An In atom (neighbours O at 2.11, 2.12, 2.13, 2.17 and 2.23 Å; nearest metal In at 3.15 Å; 3.25 Å from the defect) at interstitial H (charge +1; as a hydroxyl; nearest metals Zn at 2.3 Å, Zn at 2.4 Å, In at 2.7 Å, Zn at 2.9 Å and Zn at 3.2 Å) in amorphous indium-zinc oxide (1:3 In:Zn) was studied in r2SCAN (remark: not checked against measurements; a learned potential made the glass; includes a lasting rearrangement of the glass; without the cell's charged background, about 0.2 eV higher per unit of positive charge; with the core hole its sign may differ), where its In 1s binding energy shift in the initial-state approximation, relative to the In mean in the pristine film equals 0.03 eV and its In 1s BE shift (initial state only, same atom, defective minus pristine) equals 0.14 eV.

An In atom (bonded to 6 O; to 5 O without the defect; 2.56 Å from the defect) at interstitial H (charge +1; as a hydroxyl; nearest metals In at 2.6 Å, Zn at 2.6 Å, In at 2.7 Å, In at 2.7 Å and In at 3.0 Å) in amorphous In-Zn oxide (In:Zn = 2:1) was studied in r2SCAN (remark: not checked against measurements; a learned potential made the glass; includes a lasting rearrangement of the glass; without the cell's charged background, about 0.2 eV higher per unit of positive charge; with the core hole its sign may differ), where its In 1s binding energy shift in the initial-state approximation, relative to the In mean in the pristine film equals 0.18 eV and its In 1s BE shift (initial state only, same atom, defective minus pristine) equals -0.07 eV.

An In atom (bonded to 5 O; 2.91 Å from the defect) at interstitial H (charge -1; as a hydroxyl; nearest metals In at 2.5 Å, In at 2.6 Å, In at 2.6 Å, In at 2.8 Å and In at 2.9 Å) in amorphous indium-zinc oxide (5:1 In:Zn) was studied in r2SCAN (remark: not checked against measurements; a learned potential made the glass; it may ionize in a larger cell; metals trap two of the electrons, and in HSE06 such forms are almost never as stable as charge +1; without the cell's charged background, about 0.2 eV higher per unit of positive charge; with the core hole its sign may differ), where its In 1s binding energy shift in the initial-state approximation, relative to the In mean in the pristine film equals -0.19 eV and its In 1s BE shift (initial state only, same atom, defective minus pristine) equals 0.25 eV.

Within r2SCAN, an In atom (bonded to 5 O; 2.88 Å from the defect) at interstitial H (charge -1; as H on metal; nearest metals Ga at 1.5 Å, Ga at 2.6 Å, Ga at 2.9 Å, In at 2.9 Å and Ga at 3.0 Å) in amorphous indium-gallium oxide (1:1 In:Ga) (remark: not checked against measurements; a learned potential made the glass; usually not the lowest form at this charge; includes a lasting rearrangement of the glass; without the cell's charged background, about 0.2 eV higher per unit of positive charge; with the core hole its sign may differ) is found to have an In 1s binding energy shift in the initial-state approximation, relative to the In mean in the pristine film of 0.06 eV and an In 1s BE shift (initial state only, same atom, defective minus pristine) of 0.02 eV.

Within r2SCAN, an In atom (bonded to 5 O; 2.44 Å from the defect) at an O vacancy (charge +2; the missing O was bonded to 3 In; nearest metals In at 2.2 Å, In at 2.3 Å, In at 2.4 Å, Ga at 3.6 Å and Ga at 3.8 Å) in amorphous indium-gallium oxide (3:1 In:Ga) (remark: not checked against measurements; a learned potential made the glass; includes a lasting rearrangement of the glass; without the cell's charged background, about 0.2 eV higher per unit of positive charge; with the core hole its sign may differ) is found to have an In 1s binding energy shift in the initial-state approximation, relative to the In mean in the pristine film of 0.35 eV and an In 1s BE shift (initial state only, same atom, defective minus pristine) of 0.49 eV.

An In atom (neighbours O at 2.07, 2.07, 2.20, 2.28, 2.28 and 2.53 Å; nearest metal In at 3.02 Å) in amorphous In-Ga oxide (In:Ga = 1:2) (defect-free, quenched sample 8) was studied in r2SCAN (remark: not checked against measurements; a learned potential made the glass), where its In 1s binding energy shift in the initial-state approximation, relative to the In mean in the pristine film equals 0.53 eV.

An In atom (bonded to 5 O; to 6 O without the defect; 2.39 Å from the defect) at an O vacancy (charge +2; the missing O was bonded to 2 In and 2 Zn; nearest metals Zn at 2.1 Å, Zn at 2.3 Å, In at 2.4 Å, In at 2.4 Å and Zn at 2.8 Å) in amorphous In-Zn oxide (In:Zn = 1:2) was studied in r2SCAN (remark: not checked against measurements; a learned potential made the glass; includes a lasting rearrangement of the glass; without the cell's charged background, about 0.2 eV higher per unit of positive charge; with the core hole its sign may differ), where its In 1s binding energy shift in the initial-state approximation, relative to the In mean in the pristine film equals 0.05 eV and its In 1s BE shift (initial state only, same atom, defective minus pristine) equals 0.24 eV.

An In atom (bonded to 6 O; 2.72 Å from the defect) at interstitial H (charge -1; as a hydroxyl; nearest metals In at 2.5 Å, In at 2.5 Å, In at 2.7 Å, Zn at 2.8 Å and In at 2.9 Å) in amorphous indium-zinc oxide (1:1 In:Zn) was studied in r2SCAN (remark: not checked against measurements; a learned potential made the glass; it may ionize in a larger cell; metals trap two of the electrons, and in HSE06 such forms are almost never as stable as charge +1; without the cell's charged background, about 0.2 eV higher per unit of positive charge; with the core hole its sign may differ), where its In 1s binding energy shift in the initial-state approximation, relative to the In mean in the pristine film equals 0.56 eV and its In 1s BE shift (initial state only, same atom, defective minus pristine) equals 0.06 eV.